r²SCAN predicts that Sr$_3$Pd$_4$Zn$_2$ (C2/m) has a n(Pd 4d) per atom summed over filled states of 9.7, a DOS-weighted average of E − E$_F$ over occupied Pd 4d states of -2.67 eV, a n(Zn 3d) per atom summed over filled states of 10 and a DOS-weighted average of E − E$_F$ over occupied Zn 3d states of -7.22 eV.
r²SCAN gives TlZnGaO$_4$ (R3m) a n(Tl 6s) per atom summed over filled states of 0.8, an occupied Tl 6s band centre relative to the VBM of -5.29 eV, a n(Tl 6p) per atom summed over filled states of 0.7, an occupied Tl 6p band centre relative to the VBM of -3.06 eV, a n(Zn 3d) per atom summed over filled states of 9.9 and an occupied Zn 3d band centre relative to the VBM of -4.04 eV.
r2SCAN+rVV10 predicts that CsK$_5$O$_2$I$_2$ (Cmmm) has a n(I 5p) per atom summed over filled states of 5.7 and an occupied I 5p band centre relative to the VBM of -4.05 eV.
r²SCAN gives TaCuAu$_2$ (P4mm) a n(Ta 5d) per atom summed over filled states of 4.1, a DOS-weighted average of E − E$_F$ over occupied Ta 5d states of -2.45 eV, a n(Cu 3d) per atom summed over filled states of 9.7, a DOS-weighted average of E − E$_F$ over occupied Cu 3d states of -3.20 eV, a n(Au 5d) per atom summed over filled states of 9.7 and a DOS-weighted average of E − E$_F$ over occupied Au 5d states of -4.80 eV.
r²SCAN gives MgNb$_2$Co$_3$Bi$_3$ (Cc) a n(Nb 4d) per atom summed over filled states of 4.3, an occupied Nb 4d band centre relative to the VBM of -2.13 eV, a n(Co 3d) per atom summed over filled states of 8.1, an occupied Co 3d band centre relative to the VBM of -1.42 eV, a n(Bi 6s) per atom summed over filled states of 1.6 and an occupied Bi 6s band centre relative to the VBM of -11.54 eV.
r²SCAN predicts that La$_2$AgSi$_2$ (P4/mbm) has a n(La 5d) per atom summed over filled states of 2.2, a DOS-weighted average of E − E$_F$ over occupied La 5d states of -2.04 eV, a n(La 4f) per atom summed over filled states of 0.2, a DOS-weighted average of E − E$_F$ over occupied La 4f states of -1.50 eV, a n(Ag 4d) per atom summed over filled states of 9.8 and a DOS-weighted average of E − E$_F$ over occupied Ag 4d states of -4.63 eV.
r²SCAN gives La$_2$CoPtGe$_4$ (Amm2) a n(Pt 5d) per atom summed over filled states of 8.9, a DOS-weighted average of E − E$_F$ over occupied Pt 5d states of -4.10 eV, a n(Ge 4s) per atom summed over filled states of 1.4, a DOS-weighted average of E − E$_F$ over occupied Ge 4s states of -8.85 eV, a n(Ge 4p) per atom summed over filled states of 2.8 and a DOS-weighted average of E − E$_F$ over occupied Ge 4p states of -3.18 eV.
r²SCAN gives CaLaIrPd (F-43m) a n(Pd 4d) per atom summed over filled states of 9.4 and a DOS-weighted average of E − E$_F$ over occupied Pd 4d states of -2.73 eV.
r²SCAN gives Er$_2$Ni$_2$In (Cmmm) a n(In 5p) per atom summed over filled states of 2.3 and a DOS-weighted average of E − E$_F$ over occupied In 5p states of -2.20 eV.
r²SCAN predicts that Sr$_4$AgZn$_3$ (Pmm2) has a n(Ag 4d) per atom summed over filled states of 9.9, a DOS-weighted average of E − E$_F$ over occupied Ag 4d states of -5.14 eV, a n(Zn 3d) per atom summed over filled states of 10 and a DOS-weighted average of E − E$_F$ over occupied Zn 3d states of -7.38 eV.
r2SCAN+rVV10 gives H$_2$TeO$_4$ (Pc) a n(H 1s) per atom summed over filled states of 0.3, an occupied H 1s band centre relative to the VBM of -6.09 eV, a n(Te 5s) per atom summed over filled states of 0.7, an occupied Te 5s band centre relative to the VBM of -10.27 eV, a n(Te 5p) per atom summed over filled states of 1.3 and an occupied Te 5p band centre relative to the VBM of -5.99 eV.
r²SCAN predicts that Ba$_3$Cu$_4$P$_4$ (P-3m1) has a n(Ba 5p) per atom summed over filled states of 6.0, a DOS-weighted average of E − E$_F$ over occupied Ba 5p states of -13.48 eV, a n(Cu 3d) per atom summed over filled states of 9.7, a DOS-weighted average of E − E$_F$ over occupied Cu 3d states of -3.04 eV, a n(P 3p) per atom summed over filled states of 4.5 and a DOS-weighted average of E − E$_F$ over occupied P 3p states of -2.72 eV.
r²SCAN gives LiAgCaCl$_4$ (Imma) a n(Ag 4d) per atom summed over filled states of 9.9, an occupied Ag 4d band centre relative to the VBM of -1.35 eV, a n(Cl 3p) per atom summed over filled states of 5.7 and an occupied Cl 3p band centre relative to the VBM of -2.24 eV.
r2SCAN+rVV10 predicts that C$_{24}$H$_{22}$Cl$_2$N$_4$O$_6$ (P-1) has a n(N 2p) per atom summed over filled states of 3.3, an occupied N 2p band centre relative to the VBM of -6.52 eV, a n(Cl 3p) per atom summed over filled states of 5.1 and an occupied Cl 3p band centre relative to the VBM of -3.64 eV.
r2SCAN+rVV10 predicts that Bi$_2$SbAs (R3m) has a n(Bi 6s) per atom summed over filled states of 1.9, a DOS-weighted average of E − E$_F$ over occupied Bi 6s states of -11.10 eV, a n(Bi 6p) per atom summed over filled states of 2.9, a DOS-weighted average of E − E$_F$ over occupied Bi 6p states of -3.31 eV, a n(Sb 5s) per atom summed over filled states of 1.8 and a DOS-weighted average of E − E$_F$ over occupied Sb 5s states of -9.02 eV.
r²SCAN gives BaRhSn (C2/m) a n(Sn 5p) per atom summed over filled states of 3.1 and a DOS-weighted average of E − E$_F$ over occupied Sn 5p states of -2.07 eV.